Calculations on the band of the bend of SiH bonded to three Si (the lower in wavenumber of 2 such; 7 modes per cell) at the reacting site after the step Si-H* + Ir(acac)3 → Si-Ir(acac)2* + Hacac on Si(100)-(2×1):H with one H bonded to each Si of every dimer (1.2 nm² cell) with r²SCAN+rVV10 (remark: the product may have lower forms) yield an ω_harm (lowest mode of the band) of 582 cm⁻¹ and an upper end of the band's harmonic frequency range of 628 cm⁻¹.

Calculations on the band of the O-H stretch of weakly hydrogen-bonded OH bonded to Ga and In (one mode per cell) at the reacting site before the step O-H* + O-SiH3* → (O)2SiH2* + H2 (earlier: SiH3(NiPr2) binds at O-H and loses NiPr2 as HNiPr2) on amorphous InGaZnO4 slab bearing 6.9 OH per square nanometer of surface (1.2 nm² cell) with PBEsol (remark: such values missed their lab check in r2SCAN+rVV10; one small patch, and a learned potential made the glass) yield a harmonic wavenumber of 3514 cm⁻¹.

Calculations on sphalerite-type ZnO with Mn occupying 8.33% of the cation sublattice (stress-free, one quasi-random Zn44Mn4O48 cell) with r2SCAN (remark: not checked against measurements) yield an a-axis lattice parameter of 4.567 Å.

Calculations on an O atom (neighbours Ga at 1.87 Å (which has 4 O), Zn at 2.00 Å (4 O), Zn at 2.07 Å (4 O), Zn at 2.15 Å (4 O); 3.15 Å from the defect) at an O vacancy (charge +2; the missing O was bonded to 1 In, 1 Ga and 2 Zn; nearest metals Zn at 2.6 Å, In at 2.6 Å, Ga at 2.7 Å, Zn at 2.8 Å and Ga at 3.2 Å) in non-crystalline In–Ga–Zn oxide with [In]:[Ga]:[Zn] = 1:1:4 with r²SCAN with half a core hole (remark: such values missed their lab check; a learned potential made the glass) yield a change in oxygen K-edge X-ray absorption onset energy from that of the same atom without the defect of 0.22 eV and a ΔE_centroid (O K-edge XAS, relative to the same atom without the defect) of -0.17 eV.

Calculations on an Al dopant on a Si site complexed with a F interstitial in alpha-quartz silicon dioxide (charge -1, C1 symmetry) with PBEsol at r²SCAN's lattice yield an average distance between the defect Al atom and 3 neighboring O atoms of 1.724 Å and a F–Si bond length at the defect of 1.788 Å.

Calculations on the band of the O-H stretch of hydrogen-bonded OH bonded to two Hf (one mode per cell) at the reacting site before the step O-H* + MoO2Cl2 → O-MoO2Cl* + HCl on amorphous HfO2 with 6.7 OH per nm² (1.2 nm² cell) with r²SCAN+rVV10 (remark: not checked against measurements; one small patch, and a learned potential made the glass) yield an absolute IR intensity A per cell (E-field perpendicular to the surface) of 9.8 km/mol.

With RPBE//r²SCAN+rVV10, we obtain for the etch step *AlF + *O + HF(g) + H2O(g) → *AlF-F + *O-H + H2O(g) (HF splitting its H-F bond over AlF and O, with H2O as the proton's relay) on amorphous Al2O3 with 7.2 F per nm² (at a site with one Al that starts bonded to F at 1.78, O at 1.80, O at 1.88, O at 1.88 and O at 1.88 Å, 1.11 nm² cell) (remark: not checked against measurements; a surface atom is also pulled from its site; one patch of a glass that a learned potential made; one site of one small amorphous model; the surface is metastable, as it has a lower form) a reaction energy ΔEr (free reactants → free products) of -1.26 eV, a relative energy of the adsorbed product state (separated reactants = 0) of -1.76 eV and a desorption energy E_des of the volatile product of 0.49 eV.

With detailed balance with unit sticking on optB88-vdW//rev-vdW-DF2, we obtain for SiH3CH2CHCH2 on the mixed cobalt/silicon-terminated CoSi2 (110) surface (remark: the same calculation in rev-vdW-DF2 missed its lab check on binding energies) a desorption rate constant at 200 °C, log10(k/s⁻¹) of 3.2, a desorption rate constant at 300 °C, log10(k/s⁻¹) of 5.8 and a desorption rate constant at 400 °C, log10(k/s⁻¹) of 7.6.